{"formula": "amorphous Ga-Zn oxide (Ga:Zn = 1:5)", "case": "Zn atom (bonded to 4 O; 3.63 Å from the defect) at an O vacancy holding one H (charge +1; as H on metal; the missing O was bonded to 1 Ga and 2 Zn; nearest metals Zn at 1.7 Å, Zn at 1.8 Å, Ga at 2.9 Å, Zn at 3.0 Å and Zn at 3.5 Å)", "xc": "r2SCAN", "remark": "such values missed their lab check; a learned potential made the glass", "C_Q(⁶⁷Zn) [MHz]": -25.0, "EFG asymmetry parameter η": 0.13}
{"formula": "beta-gallium oxide", "case": "(V_Ga–N_O) defect complex, CN(Ga site) = 4 O at 1.84 Å on average, CN(O site) = 3 Ga at 1.87 Å on average, total moment 2 μ_B in the 0 charge state and 1 μ_B in the -1 charge state", "xc": "HSE06", "remark": "one charge is never the lowest (negative U); the host also self-traps holes; such values missed their lab check", "emission FWHM at 0 K for hole capture in charge state -1 [eV]": 0.53}
{"formula": "hexagonal La2O3", "sg": "P-3m1", "case": "Hf on La's site next to N on O's site, charge 0, on the O site with 4 La at 2.37 to 2.45 Å", "xc": "r2SCAN", "remark": "such values missed their lab check, which had only other elements", "initial-state chemical shift of the La 3d binding energy with respect to the defect-free host, averaged over 3 atoms located 2.8 Å from the center of the defect [eV]": -0.07, "initial-state chemical shift of the La 3d binding energy with respect to the defect-free host, averaged over 2 atoms located 4.2 Å from the center of the defect [eV]": 0.10, "defect-induced change in the 3d binding energy of one lanthanum atom 4.6 Å from the center of the defect (initial-state model, relative to the perfect crystal) [eV]": 0.06}
{"formula": "amorphous Si40O70 (SiOₓ, x = 1.75)", "case": "reaction Si-Si + HCl → Si-Cl + H-Si of one molecule with one Si-Si bond, for one 2.34 Å bond taken as typical, between an attacked Si with 3 O and 1 Si nearest neighbours and a leaving Si with 3 O and 1 Si at 102°, 115° and 120° to the bond", "xc": "transition-state theory on r2SCAN+rVV10", "remark": "not checked against measurements; the glass is a bond-switching model; other bonds change too; the highest of 2 saddles; no tunnelling or back reaction", "pre-exponential factor including the ZPE term at 900 °C (log10 of the value in s⁻¹)": 11.7}
{"formula": "m-hafnium oxide", "case": "(H_i–Sr_Hf) defect complex, charge -1, atom: Hf with 7 O at 2.08 to 2.18 Å and 1 H at 2.36 Å, 2.4 Å from the defect", "xc": "r2SCAN ΔSCF", "remark": "such values missed their lab check, which had only other elements; the frozen core may make Hf's shifts 10 to 20% too large", "EB(Hf 4f) − EB(Hf 4f, perfect crystal) [eV]": 0.00, "initial-state component of the hafnium 4f XPS chemical shift, referenced to the defect-free host [eV]": 0.00, "final-state term of the Hf 4f CLS (referenced to the defect-free bulk) [eV]": 0.00}
{"formula": "Be-Ge co-doped wurtzite GaN with 25% Be and 25% Ge on the cation sites", "case": "no applied stress, one quasirandom Ga24Be12Ge12N48 supercell, lowest-energy route found for polarity inversion of 48 f.u., path unconstrained", "xc": "r2SCAN+rVV10", "volume per cation at the transition state [Å³]": 21.09, "c/a ratio in the transition-state geometry": 1.649, "calculated VBM–CBM gap (at the transition state) [eV]": 2.25}
{"formula": "a rearranged form of fluorinated α-Al2O3(1-102), with terminal F and bridging F, after replacing 2.5 O per nm² by 2 F each", "case": "1.22 nm² cell", "xc": "r2SCAN+rVV10", "remark": "a rebuilt layer, which a real surface needn't reach", "mean Bader charge on the unmodified surface, lifted Al bonded to 2 added F [e]": 2.62, "average Bader atomic charge after the modification, for lifted surface Al bonded to 2 of the added F [e]": 2.64, "mean length of the intact back bonds to F before the modification (lifted surface Al bonded to 2 F of the added atoms) [Å]": 1.823, "mean length of the intact back bonds to F after the modification (lifted surface Al bonded to 2 F of the added atoms) [Å]": 1.836}
{"formula": "Ni_2/1T-PtSe2 (monolayer)", "case": "most stable structure located, not reacted with the substrate", "xc": "r2SCAN+rVV10", "remark": "this method missed its lab check; rests on an intact structure that is metastable against reacting with the surface", "Eb/n relative to isolated adatoms (positive = attractive) [eV]": 0.02, "energy required to detach a single atom from the cluster onto the bare surface as an isolated adatom [eV]": 0.05, "energy per atom relative to the bulk metal [eV]": 2.11, "Eb/n relative to isolated gas-phase atoms (positive = bound) [eV]": 2.73}
{"formula": "hydroxylated α-cristobalite SiO2(101) (single silanols, 4.9 OH/nm²)", "case": "band of the symmetric N-H stretch of weakly hydrogen-bonded NH2 bonded to N (mixed with the N-H stretch of NH bonded to Mo and N; one mode per cell) at the reacting site after the step O-MoCl4* + N2H4 → O-MoCl3(NHNH2)* + HCl (earlier: MoCl5 binds at O-H and loses Cl as HCl), cell area 1.6 nm²", "xc": "r2SCAN+rVV10", "remark": "such values missed their lab check in r2SCAN+rVV10; the product may have lower forms", "harmonic frequency [cm⁻¹]": 3427, "harmonic frequency of the deuterated isotopologue (D replacing H) [cm⁻¹]": 2474}
{"formula": "3C-silicon carbide", "sg": "F-43m", "case": "Si_i center, total spin moment of 1 μB in the +3 charge state and 2 μB in the +2 charge state", "xc": "HISS", "remark": "the spin is unsure; depends on the cell's size; such values missed their lab check", "vertical transition energy for radiative electron capture, initial charge state +3 [eV]": 0.40, "vertical photoionisation energy for electron release from charge state +2 [eV]": 0.68, "Eem for hole capture at q = +2 (vertical, if radiative) [eV]": 2.08, "optical ionization energy (vertical) for hole detrapping from charge +3 [eV]": 2.35}
{"formula": "amorphous In-Ga-Zn oxide (In:Ga:Zn = 1:3:6)", "case": "O atom (bonded to 1 In, 1 Ga and 1 Zn at 1.83 to 2.06 Å), defect-free, quenched sample 8", "xc": "r2SCAN with semicore states", "remark": "such values missed their lab check; a learned potential made the glass", "¹⁷O QCC (C_Q) [MHz]": 4.36}
{"formula": "(0001)-oriented beta-Si3N4 with surface concentrations of 6.0 NH2/nm2 and 6.0 NH/nm2", "case": "reaction N-H* + In(acac)3 → N-In(acac)2* + Hacac (first ligand exchange), 1.50 nm² supercell", "xc": "HSE06-D3(BJ)//r2SCAN+rVV10 with a ωB97M-V cluster correction", "remark": "not checked against measurements", "ΔE_ads of the pre-reaction complex (negative when bound) [eV]": -1.46, "energy of the separated products relative to the separated reactants [eV]": 0.35, "reaction energy from isolated reactants to adsorbed products (before desorption) [eV]": -0.35, "desorption energy of the gas-phase product [eV]": 0.70}